crystal, space group, system, lab value, functional, "calculated direct gap Eg,dir [eV]"
Ca2AuN, R-3m, -, -, HLE16, 1.830
MgSiO3 post-perovskite, -, -2% uniaxial deformation along [010], "unstrained MgSiO3 (enstatite, Pbca): band gap = 8.8 eV (300 K, normal-incidence specular reflectance)", SCAN+rVV10, 6.182
ZrSn2S2Se4, P3m1, "uniaxially strained by +2.4% along [0001], zero transverse strain", -, HSEsol, 1.572
GaAl4P5, I-4, -, -, HSE06 hybrid DFT, 2.801